an O dangling bond (backed by three Hf) with added H near the interface of amorphous HfO2 on monolayer WS2, 1.5 Å into the amorphous HfO2 from interface 2
functional: HISS
remark: one site in one model; shallow levels aren't counted; a lower structure may be missing
stable charge across the gap of monolayer WS2: 0.00 e